Computed values

GGA-PBEsol gives Sn2CSi (P-6m2) a density of states within about 0.2 eV of the Fermi level of 0.191 states/eV per atom.

HSE gives Hf4NiAl (I422) a density of states within about 0.2 eV of the Fermi level of 0.840 states/eV per atom.

HSE gives Ti2Cr (Cmcm) a density of states within about 0.2 eV of the Fermi level of 0.863 states/eV per atom.

LDA predicts that cobalt monoboride (CoB) (Cmcm) has a density of states within about 0.2 eV of the Fermi level of 0.331 states/eV per atom and a mean Fermi velocity of 3.333 10⁵ m/s.

AM05+SOC gives CsCl-type rhodium aluminide ((111) biaxial strain, ε = -1%) a density of states within about 0.2 eV of the Fermi level of 0.285 states/eV per atom and a mean Fermi velocity of 5.495 10⁵ m/s.

HSE predicts that Ta2W3CN4 (P-6m2) has a density of states within about 0.2 eV of the Fermi level of 0.276 states/eV per atom.

r2SCAN+SOC predicts that Sc2HfAg (P4/mmm) has a density of states within about 0.2 eV of the Fermi level of 0.957 states/eV per atom.

r2SCAN+SOC predicts that La4Ga2Al (R-3m) has a density of states within about 0.2 eV of the Fermi level of 1.003 states/eV per atom.

HSE12 predicts that NbRhCu4 (F-43m) (at 3 GPa) has a density of states within about 0.2 eV of the Fermi level of 0.098 states/eV per atom.

HSE gives CV2 (P-3m1) (uniaxially strained by +1.2% along [11-20]) (remark: doubtful: the cells may differ in a second way, such as a distortion that only some of them made, so their differences needn't come from the stated change) a density of states within about 0.2 eV of the Fermi level of 0.319 states/eV per atom, a mean Fermi velocity of 4.815 10⁵ m/s, an energy relative to the unstrained cell of -2.774 meV/atom and a uniaxial stress, positive in tension of -3.313 GPa.

MS-B86bl predicts that Mg4GaSn (P4/mmm) has a density of states within about 0.2 eV of the Fermi level of 0.356 states/eV per atom.

r2SCAN+rVV10 predicts that TiNb (Fd-3m) has a density of states within about 0.2 eV of the Fermi level of 1.872 states/eV per atom and a mean Fermi velocity of 3.372 10⁵ m/s.

HSE gives VPd7 (I4/mmm) (ε = +2% along [110], all other strain components zero) a density of states within about 0.2 eV of the Fermi level of 0.427 states/eV per atom, an energy relative to the unstrained cell of 5.168 meV/atom and a uniaxial stress, positive in tension of 5.413 GPa.

HSE gives Zr6NiGa2 (P-62m) (at 6 GPa) (remark: doubtful: the k-mesh, or the interpolation on it, may be too coarse) a density of states within about 0.2 eV of the Fermi level of 0.879 states/eV per atom.

r2SCAN+D3(BJ) predicts that TaSe2 (R-3m) (+1.12% shear strain between [1-100] and [11-20]) has a density of states within about 0.2 eV of the Fermi level of 0.532 states/eV per atom, a mean Fermi velocity of 5.041 10⁵ m/s, an energy relative to the unstrained cell of 0.503 meV/atom and a shear stress of 0.628 GPa.

GGA-PBEsol predicts that Y5Te (P4/mmm) (remark: doubtful: the average over energy may be far from the value at the Fermi level itself, and can even change the other way) has a density of states within about 0.2 eV of the Fermi level of 1.395 states/eV per atom.